DFT results

1. Ga DB backed by three N atoms near the GaN(1-100)/SiO₂ interface, 0.7 Å into the GaN from interface 1, total charge 0, reaction: Ga• + H2 → Ga-H + H: r2SCAN meta-GGA (remark: one path at one site in one model; not checked against measurements) energy of the initial state relative to the neutral dangling bond alone and H2 in the gas 0.40 eV, reaction energy from separated reactants to separated products 1.31 eV
2. Ge (Fd-3m, No. 227), interstitial Cu at the perfect screw dislocation, Burgers vector 1/2⟨110⟩, line along ⟨110⟩, core structure: glide set, reconstructed with a double period, one defect per 16.1 Å of line: HSE06 on r2SCAN geometries (remark: not checked against measurements; an electronic state is unsure) most stable charge state (at the core, Fermi level 48% of the way up the gap) 1 e, most stable charge state (in the bulk, Fermi level 48% of the way up the gap) 1 e, transition level above the bulk valence band (+1/-1, at the core) 0.38 eV